compound; symmetry; case; theory; remark; result
Cu₂CdSiSe₃S; No. 8; F_S center, in the growth that favours it most; r2SCAN with HSE06 band edges; -; "formation energy at the VBM for charge state +1 0.68 eV; formation energy at the VBM for charge state -1 3.72 eV"
sodium triselenide (Na₂Se₃); No. 62; S_Se center, site 4c at 0.25 0.25 0.84, in the growth that favours it most; r2SCAN with HSE06 band edges; further charges may be stable; formation energy at the VBM for charge state 0 0.07 eV
pekovite (SrSi₂B₂O₈); -; (001) surface plane, terminated by 2 O, with SrB₂O beneath; r2SCAN; -; vertical relaxation of surface oxygen (negative towards the centre of the slab) 0.04 Å
α-quartz silica; No. 154; nearest-neighbor S_O–S_O pair; HSE06; -; "association energy (S_O (q = +1) + S_O (q = +1) → (S_O-S_O) (q = +2), positive means attraction) 0.79 eV; association energy (S_O (q = 0) + S_O (q = +1) → (S_O-S_O) (q = +1), positive means attraction) 0.76 eV; association energy (S_O (q = 0) + S_O (q = 0) → (S_O-S_O) (q = 0), positive means attraction) 0.05 eV"